Ga2Al4PAs5 (Cm, monoclinic); MACE-MPA-0 (machine-learned potential); Debye temperature (elastic) 347.2 K
L12 Pd3Fe; DFT (PBE); Debye temperature (elastic) 341.2 K
B1 GaAs; PET-OMat-S (machine-learned potential); Debye temperature (elastic) 218.4 K [experimental value: GaAs (F-43m): Debye temperature 344 K (0 K)]
NaBiRu2O6 (R3, rhombohedral); MACE-MPA-0 (machine-learned potential); Debye temperature (elastic) 349.9 K